DFT results

Within SCAN, MgLaAlO4 (Aem2) is found to have a calculated band gap of 3.12 eV. ordered Cs0.25K0.25Na0.5MgP (I4mm) was studied in WC, where its calculated minimum direct energy gap equals 1.285 eV.